First-principles data

DFT (r2SCAN) gives SrLaMnNbO$_{6}$ in Pc, No. 7 a volume of 13.2 Å³/atom.